Simulation summary

Formula & Space group & System & Method & Remark & Result \\
\hline
MoW$_{9}$Ta$_{2}$ & - & (10$\bar{1}$0)-cut slab, ~8 Å slab cut parallel to {211} of the cubic parent structure, with Nb occupying the outermost W sites & r2SCAN & doubtful & near-Fermi-level density of states (DOS, window half-width ≈ 0.2 eV) 0.743 states/eV per atom \\
SrPd2Al & R-3m & - & r2SCAN & - & near-Fermi-level density of states (DOS, window half-width ≈ 0.2 eV) 0.432 states/eV per atom; Fermi-surface average of v$_{F}$ 6.764 10⁵ m/s \\
ZnCu$_{5}$Mg$_{4}$(110) surface & P4/mmm & 6.5 Å thick layer & vdW-DF2 & doubtful & near-Fermi-level density of states (DOS, window half-width ≈ 0.2 eV) 0.315 states/eV per atom \\
Ni$_{2}$PdB & Cmcm & - & LDA & - & near-Fermi-level density of states (DOS, window half-width ≈ 0.2 eV) 0.625 states/eV per atom \\